First-principles data

Formula	System	Method	Remark	Result
half-monolayer (2×1) phase of O in triply coordinated sites on Mo(110)	C atom (in C6H6, which has no bond to the surface; bonded to H and 2 C; one of 6 alike) of reacted Mo(C6H6)2 (split into C6H6Mo (on Mo and O) and C6H6 (with no bond to the surface)), 0.89 nm⁻² coverage	r²SCAN+rVV10	other products may be lower	bonded C–H distance 1.09 Å; bond length d(C-C) 1.39 Å; Δz above the uppermost heavy atom of the adsorbate-free surface 2.3 Å
gas-phase dissociative electron attachment e⁻ + Nb(NtBu)Cl → Nb(NtBu) + Cl⁻	-	r²SCAN-D4//ωB97X-D3(BJ)	not checked against measurements	0 K thermochemical threshold energy 1.16 eV